Calculated properties

Q: What does r2SCAN meta-GGA give for Cd4Te3S in I-42m?
A: The calculated density is 5.51 g/cm^3, the E_compound − E_competing phases is 19 meV atom⁻¹ and the E_coh is 2.36 eV atom⁻¹.

Q: What does r2SCAN meta-GGA give for Sc2Sr3O5Te in P4/mmm?
A: The magnetization M is 0.00 μB/atom.

Task: estimate the r²SCAN+rVV10 result for CrSe2 in P-3m1.
Answer: atomic volume 20.3 Å³/atom

Task: estimate the r²SCAN+rVV10 result for TaAl2SbO8 in Imm2.
Answer: magnetization M 0.00 μB/atom

Q: What does r2SCAN meta-GGA give for a neutral O vacancy in Zr2TeO6 in P21/c (O-rich regime)?
A: The formation energy is 2.86 eV.

Q: What does r2SCAN meta-GGA give for SnPtNi(11-20) surface in P63/mmc (NSP calculation)?
A: The E_vac − E_F is 4.75 eV.

Q: What does r²SCAN+U give for LaMn2AuTe2O12 in C2/c?
A: The calculated density is 6.38 g/cm^3 and the E_compound − E_competing phases is 23 meV atom⁻¹.

Q: What does r2SCAN meta-GGA give for the (100) surface of CeRh3B in Pm-3m?
A: The r2SCAN E_ads(N2, molecular) is -1.18 eV.

Q: What does r2SCAN meta-GGA give for Hf2ScYSrN5 in P63mc?
A: The atomic volume is 13.1 Å³/atom.

Task: estimate the HSE06 hybrid DFT result for Au3ScO6 in R-3m.
Answer: magnetization M 0.00 μB/atom

Task: estimate the r2SCAN meta-GGA result for WTa2C3 in P63mc.
Answer: formation enthalpy -0.46 eV atom⁻¹

Q: What does RPBE give for HfTe3(0 0 1) surface in P21/m?
A: The RPBE-calculated oxygen adsorption energy ΔE_O* is 1.31 eV.